Simulation summary

PET-OMAD-S (machine-learned potential) predicts that Mg2Pt4AlGa3 (C2/c) has an incompressibility of 123 GPa.